Formula	Symmetry	Case	Theory	Remark	Result
CH3 adsorbed on the Si-terminated (111) face of CoSi2 after preadsorption of 1.8 PF3 species per nm²	-	1.12 nm² surface supercell	RPBE//rev-vdW-DF2	the same calculation in rev-vdW-DF2 missed its lab check on clean surfaces	adsorption energy E_ads (negative = bound) -1.84 eV; adsorption energy relative to that on the clean surface (positive = destabilized) 0.06 eV
Hf-site Ge near the a-HfO2/a-InGaZn4O7 interface	-	within a-HfO2, 1.1 Å beyond interface 1, first shell of 5 O	HSE06	one site in one model	total spin magnetisation in charge state +2 0.00 μ_B; d(Ge–O), shortest bond of the Ge atom, q = +2 1.725 Å; atomic charge of Ge in the intrinsic atomic orbital basis, charge state +2 1.52 e
amorphous InZnO_x (In/Zn = 2/1)	-	In atom (bonded to 5 O at 2.08 to 2.19 Å), sample 5, generated by quenching, no defect introduced	r²SCAN with semicore states	such values missed their lab check, which had only other elements; a learned potential made the glass; the sign means little, as η is near 1	indium-115 quadrupolar coupling C_Q 175 MHz
amorphous oxide with a metal composition of In:Ga:Zn = 2:3:1	-	O atom (bonded to 2 Ga and 1 Zn at 1.82 to 2.02 Å), sample 7, generated by quenching, no defect introduced	LAK on r²SCAN geometries	such values missed their lab check; a learned potential made the glass	¹⁷O C_Q 5.59 MHz
initially clean Rh(111) after adsorption of 4.0 Br atoms per nm²	-	reaction HBr(g) → Br(surface) + 1/2 H2(g), surface unit cell of 0.75 nm²	rev-vdW-DF2//r²SCAN+rVV10	r2SCAN+rVV10 missed its lab check; r2SCAN+rVV10's magnetism here may be an artefact	ΔEr averaged over coverage from 0 to this value -1.67 eV
homogeneous gas-phase protolytic reaction between SiCl4 and CH3CH2OH producing SiCl3OCH2CH3 and HCl	-	-	r²SCAN-D4//ωB97X-D3(BJ)	-	H(products) − H(reactants) at 298 K -31.7 kJ mol⁻¹
zincblende AlAs	F-43m, cubic	point defect Ta_Al, defect charge +2, conc. 1E20 cm-3, temp. 300 K, relaxation-time approx., w/o free-carrier scattering	r²SCAN + T-matrix and Boltzmann transport	this method missed its lab check on dopants that give free carriers; the defect's scattering is probably a little low	vibrational frequency below which modes carry 50% of the phonon heat flux 1.6 THz; phonon mean free path (MFP) at which cumulative κ reaches 50% of the total 81 nm
lone Au atom adsorbed on Mo(110) with both in-plane lattice constants expanded by 3%	-	-	r²SCAN+rVV10	this method missed its lab check on metal adatoms	adatom adsorption energy E_ads (gas-phase atom as zero, negative if bound) -4.192 eV
short-circuited Pt(111)/wurtzite Al0.67Sc0.33N(0001)/Pt(111) capacitor	-	8 cation planes thick, ordered alloy with zigzag chains of the rarer cation, fcc Pt strained to fit the film, single domain, with In in place of all the outermost cations at its top interface, at the top electrode	spin-polarized r²SCAN+rVV10 on geometries relaxed without spin	the same calculation in r2SCAN+rVV10 missed its lab check; a band edge is near the Fermi level in r2SCAN+rVV10, so carriers may spill into the film; an interface reacted; includes any change in the interface's bonding	ΔΦB for electrons (P away from electrode − P toward electrode) -0.84 eV
chlorinated m-HfO2(-111), Cl areal density 9.2 × 10¹⁴ cm⁻²	-	reaction Hf(tfac)4* → Hf vacancy + Hf(tfac)4(g) (tfac = trifluoroacetylacetonate) at a top Hf atom (originally bonded to 4 O and 3 Cl), surface unit cell of 1.31 nm²	r²SCAN+rVV10	not checked against measurements; crowded by its periodic images; includes the strain of a crowded layer; may include a rearrangement of the surface	E_des(etch product) 1.66 eV
the gas-phase oxidative addition IrCp(CO) + Cl2 → IrCpCl2(CO)	-	-	r²SCAN-D4//ωB97X-D3(BJ)	the same calculation in ωB97M-V missed its lab check on transition metals' reaction enthalpies; strong spin-orbit coupling is left out	H(products) − H(reactants) at 298 K -397.5 kJ mol⁻¹
zinc-blende ZnSe	F-43m	vacancy of Zn next to a vacancy of Zn, in its lowest form at each charge	r2SCAN	the pair may not be bound; not checked against measurements	defect relaxation volume in charge state -3 at EF = E_VBM -21.2 Å³; relaxation volume at charge -3, Fermi level at the bottom of the conduction band -52.7 Å³; lowest (most negative or least positive) strain derivative of the formation energy among defect orientations, (001) biaxial tension, charge state -3, Fermi level at the valence band maximum 64 meV/%; largest (most positive) strain derivative of the formation energy among defect orientations, (001) biaxial tension, charge state -3, Fermi level at the valence band maximum 85 meV/%; lowest slope of formation energy vs. tensile strain among defect orientations, uniaxial stress along [110], charge -3, Fermi level at the valence band maximum 23 meV/%; strain coefficient of the formation energy (tension positive) for uniaxial loading along [110] with free lateral relaxation, most positive over orientations, charge -3, Fermi level at EV 63 meV/%